DFT results

CdZn3O4 in R3m, -0.8% (11-20) biaxial strain; HSE; volume: 12.8 Å3/atom
W3RuN4 in P-3m1; GGA-PBEsol; volume: 9.9 Å3/atom
chalcopyrite ZnSnN2, at 2.5 GPa; ωB97X; volume: 13.4 Å3/atom
Mo3Ru in Pm-3n; HSE; volume: 15.0 Å3/atom